DFT results

compound & space group & functional & C$_{abs}$/V of a small sphere in water (400–700 nm) [μm²/μm³] & C$_{abs}$/V of a small sphere in water (700–1350 nm) [μm²/μm³] \\
\hline
monoclinic Zr$_3$CoAu & C2/m & r2SCAN & 15 & 3.9 \\
triclinic Cu$_4$Au$_3$Zn$_2$ & P$\bar{1}$ & r2SCAN & 28 & 1.1 \\
orthorhombic Cu$_2$Au$_3$Al & Cmmm & r2SCAN & 25 & 1.2 \\
monoclinic Ba$_4$Ge$_2$Bi$_5$ & P2/m & r2SCAN+rVV10 & 15 & 7.5 \\